DFT results

Calculations on a N–N defect pair (NO–NO) in monoclinic hafnia (#14) (charge +2, spin 1, on the O site with 3 Hf at a mean 2.08 Å and the O site with 3 Hf at a mean 2.08 Å, about C1 symmetry, nucleus: Hf with 5 O at 2.01 to 2.16 Å and 2 N at 2.22 to 2.35 Å, 2.22 Å from the atom with the most spin) with PBEsol on HSE06 geometries (remark: the isotropic part lacks core polarization) yield an isotropic component of the ¹⁷⁷Hf hyperfine tensor of -9.13 MHz and a ¹⁷⁷Hf anisotropic hyperfine parameter b (A∥ = a + 2b) of 4.69 MHz.
With rev-vdW-DF2//r2SCAN+rVV10, we obtain for the reaction O-H* + WF6 → O-WF5* + HF (first ligand exchange) on amorphous InGaZnO4 with 6.9 OH per nm² (1.16 nm² cell) (remark: not checked against measurements; one patch of a glass that a learned potential made) an energy change from the separated reactants to the separated products, at the energetically preferred site found of -0.75 eV.
With GGA-PBEsol, we obtain for the band of the bend of OH bonded to Si (mixed with the motion of the slab's own bonds; Si-O stretch of OH bonded to Si; 4 modes per cell) at the reacting site before the step O-H* + HfCp(NMe2)3 → O-Hf(C5H5)(NMe2)2* + HNMe2 on α-cristobalite SiO2(101) surface with 4.9 single silanol groups per nm² (cell covering 1.6 square nanometres) (remark: not checked against measurements) a surface-normal component of the infrared intensity per cell of 37 km/mol.
Calculations on a vacancy–vacancy defect pair (VGe–VSi) in zinc blende Si0.5Ge0.5 (an ordered alloy, charge +1, spin 1/2, about Cs symmetry, nucleus: Ge with 3 Si at 2.38 to 2.40 Å, 6.11 Å from the atom with the most spin) with r2SCAN on HSE06 geometries (remark: the isotropic part lacks core polarization) yield an isotropic hyperfine coupling A_iso of the ⁷³Ge nucleus of -65.2 MHz and a ⁷³Ge dipolar hyperfine constant T (A∥ = a_iso + 2T) of -12.7 MHz.
With scalar-relativistic LDA, we obtain for the niobium–tellurium neutral-atom pair in isolation (lowest electronic state found, classical scattering, repulsive part of the potential, vs. center-of-mass energy) (remark: not checked against measurements) a momentum-transfer cross section at 100 eV of 5.49 Å², a momentum-transfer cross section at 300 eV of 3.44 Å², a momentum-transfer cross section at 1000 eV of 1.89 Å² and a momentum-transfer cross section at 3000 eV of 1.02 Å².
Calculations on the etch step (*Si)2SiCl2 + HF(g) → (*Si)SiCl2F + *SiH (HF breaking the Si-Si back bond; once the site has reacted with 1 Cl2) on Si(100)-(2×1), with one Cl on each dimer atom (1.18 nm² cell) with transition-state theory on rev-vdW-DF2//r2SCAN+rVV10 (remark: r2SCAN+rVV10 missed its lab check on barriers; includes the strain of a crowded layer) yield a common logarithm of the rate in s⁻¹ per empty site for crossing the barrier from the gas at 1 Torr and 25 °C of -13.6, a common logarithm of the rate in s⁻¹ per empty site for crossing the barrier from the gas at 1 Torr and 250 °C of -6.7, a common logarithm of the rate in s⁻¹ per empty site for crossing the barrier from the gas at 1 Torr and 600 °C of -3.0 and a log10 of the rate constant in s⁻¹ for reaction from the adsorbed state at 25 °C of -6.8.
With rev-vdW-DF2//r2SCAN+rVV10, we obtain for the reaction [C2H3O2]* + MoCl5 → Cl* + [C2H3O2]MoCl4* at a full inhibitor layer of acetic acid (bound by AcOH → C2H3O2* + ½ H2; 7.2 per nm²), less one molecule per cell, on pristine Pt(111) (cell footprint 1.67 nm²) (remark: not checked against measurements; a product has no bond to the surface, and might desorb) a reaction energy from the separated reactants to the adsorbed products of -1.47 eV.
Calculations on a Cl atom (bonded to Mo, and to 2 Cu of the surface; one of 2 alike) of intact adsorbed MoCl5 on bare Cu(111) (coverage 1.14 per nm²) with PBEsol ΔSCF on r2SCAN+rVV10 geometries (remark: its lab check passed, but had no case like this; may include a change of magnetic state) yield a Cl 2p3/2 core-level binding energy relative to EF (calibrated against one experimental peak) of 198.55 eV.
With ωB97M-V//ωB97X-D3(BJ), we obtain for the gas-phase dissociation RhMe(CO)4⁺ → Rh(CO)4 + CH3⁺ (remark: not checked against measurements) a dissociation energy (T = 0 K) of 4.12 eV.
With B2GP-PLYP-D3(BJ)//ωB97X-D3(BJ), we obtain for the gas-phase DEA reaction TaH2Cl2 + e⁻ → TaH2Cl + Cl⁻ (remark: not checked against measurements) a 0 K thermochemical threshold energy of 1.58 eV.
Calculations on substitutional Li on the Be site (LiBe) in wurtzite beryllia (most stable configuration of each charge state) with HSEsol (remark: not checked against measurements) yield a (+/0) thermodynamic transition level above the valence band edge of 0.06 eV, a shift per unit pressure of the (+1/0) defect level measured from the valence band edge, ET − EV of -5 meV/GPa and a pressure coefficient of EC − ε(+1/0) of 55 meV/GPa.
Calculations on an O atom (bonded to 2 Ga and 2 Zn; 2.66 Å from the defect) at an O vacancy holding one H (charge -1; as H on metal; the missing O was bonded to 2 Ga and 2 Zn; nearest metals Ga at 1.3 Å, Zn at 1.8 Å, Zn at 2.1 Å, Zn at 3.2 Å and Zn at 3.4 Å) in amorphous Ga-Zn oxide (Ga:Zn = 1:1) with r²SCAN (remark: such values missed their lab check; a learned potential made the glass; metals trap two of the electrons, and in HSE06 such forms are almost never as stable as charge +1) yield a ¹⁷O quadrupolar coupling constant C_Q of 2.74 MHz and an asymmetry parameter of the nuclear quadrupole interaction of 0.68.
With ωB97M-V//r2SCAN+rVV10, we obtain for SiBr4/a-Al2O3 with 7.2 surface OH groups per nm² (coverage 0.90 per nm², reacted: split into SiOHBr3 (with OH from the surface, unbound) and Br (on Al), 1 Br-Si bond opened) (remark: not checked against measurements; one small patch, and a learned potential made the glass; the surface is metastable, as it has a lower form; other products may be lower) an energy change on reactive adsorption of the gas-phase molecule (negative if exothermic) of -1.73 eV.
With RPBE on r2SCAN+rVV10 geometries, we obtain for a ferroelectric Pca2_1 Hf0.5Zr0.5O2(111) film sandwiched between Ti(0001) electrodes under short-circuit conditions (tFE = 6 cation layers, ordered cations, hcp-Ti strained to the FE lattice, abrupt monodomain model, P vs. cubic fluorite) (remark: the same calculation in HSE06 missed its lab check; the electrode is strained by up to 7.9%; an electrode reconstructed) an electron Schottky barrier height with polarization pointing away from the interface of 0.90 eV, a Φn (P pointing toward the interface) of 1.01 eV, a hole Schottky barrier height with polarization pointing away from the interface of 3.22 eV and a hole barrier Φh at the interface with positive bound polarization charge of 3.11 eV.
With r2SCAN+rVV10, we obtain for single Cu atom on suspended pristine single-layer 1H-MoS2, 2% biaxial tension applied (at the top of the penetration barrier) an energy penalty for distorting the sheet of 3.39 eV.
With PBE0-D4//rev-vdW-DF2, we obtain for solid Al(C4H14BN2)2H (C4H14BN2 has SMILES CN(C)[BH2-]N(C)C) (molecular crystal, space group Pnn2, 2 formula units per primitive cell, an ordered model of a disordered crystal) (remark: the same calculation in rev-vdW-DF2 missed its lab check on differences between like compounds) a static sublimation energy without vibrational contributions of 93.1 kJ/mol, a solid-to-gas enthalpy change at 298 K of 89.6 kJ/mol and a D4 dispersion correction to the static sublimation energy of 87.1 kJ/mol.
With rev-vdW-DF2//r2SCAN+rVV10, we obtain for the reaction N-H* + HfCl4 → N-HfCl3* + HCl on a-Si3N4 with 4.3 NH2/nm² and 4.3 NH/nm² (cell footprint 1.16 nm²) (remark: not checked against measurements; its edge-sharing tetrahedra may be unusually reactive; one patch of a glass that a learned potential made; the slab has a lower form) a reaction energy from the separated reactants to the adsorbed products of -1.08 eV, a reaction energy from the separated reactants to the separated products of -0.64 eV and a byproduct desorption energy, E_des of 0.44 eV.
Calculations on an ordered monolayer of the alcohol C8H18O (R-OH → RO* + ½ H2, R = octyl) on bare W(110) (3.54 molecules per nm², 1 per cell) with rev-vdW-DF2 (remark: this kind of calculation missed its lab check) yield a film thickness from the topmost atom of the uncoated substrate to the topmost atom of the monolayer, ignoring hydrogen of 8.3 Å.
Calculations on adsorbed RuCl2(CO)3 + adsorbed H → adsorbed RuCl(CO)3 + adsorbed HCl on Ru/Si-terminated CsCl-type RuSi(110) with rev-vdW-DF2 (remark: this method puts whole depositions too far uphill) yield a reaction energy at infinite separation of the adsorbed species of 0.58 eV.
With r2SCAN+rVV10, we obtain for the reaction Hf(NMe2)4 → C8H23HfN4* + H* (by C-H scission; Hf(NMe2)4 = tetrakis(dimethylamido)hafnium) at a full inhibitor layer of methanethiol (bound by MeSH → CH3S* + ½ H2; 6.3 per nm²) on bare Ru(0001) (1.57 nm² cell) (remark: not checked against measurements) an ETS relative to the separated reactants of 0.96 eV, a reaction barrier from the adsorbed state of 1.69 eV, a ΔETS = ETS(with inhibitor) − ETS(without inhibitor), best site on each surface of 4.53 eV and a reaction energy from the separated reactants to the adsorbed products of 0.22 eV.
With RPBE//rev-vdW-DF2, we obtain for the elementary step AlF3* → AlF2* + F* at the Al/Ni-terminated (110) surface of NiAl (remark: no saddle was found on the path) a barrier along the proposed path, relative to the adsorbed reactant of 0.65 eV and a highest energy on the proposed pathway, relative to the vapour-phase reactant of -0.56 eV.
Calculations on 4-atom Ni cluster on the TiN(111) surface terminated with a monolayer of NH substituting for the next N layer (best structure from the search, no reaction with the substrate) with r2SCAN+rVV10 (remark: this method missed its lab check; an idealized termination) yield an energy released per atom when isolated adatoms aggregate into the cluster (positive if exothermic) of 0.26 eV, a single-atom removal energy, referenced to an isolated adatom on the surface of -0.26 eV, a formation energy per atom with respect to bulk metal of 1.62 eV and a cohesive energy per atom of the adsorbed cluster, including its bonding to the surface, vs. free atoms (positive = bound) of 3.23 eV.
With CCSD(T)//ωB97X-D3(BJ), we obtain for the gas-phase dissociative electron attachment e⁻ + ZnEt(SH) → Zn(SH) + C2H5⁻ (remark: not checked against measurements) a 0 K thermochemical threshold energy of 3.24 eV.
With HSE, we obtain for a Si atom (bonded to 3 O at 1.62 to 1.64 Å and 1 C at 1.80 Å; bonded to the added C; 2.7 Å into the amorphous SiO2 from the interface) at interstitial C (charge -1; spin moment 1 μB; 4.5 Å into the amorphous SiO2 from the interface) in a stack of SiO2 layer on the 4H-SiC(11-20) surface (remark: one small model of the interface) a ground-state IAO charge of Si of 1.65 e.